formula & symmetry & method & lowest optical phonon at the zone centre (negative if imaginary) [cm⁻¹] \\
\hline
HfIr & P4/mmm & PET-MAD-S 1.6 (machine-learned potential) & 109.1 \\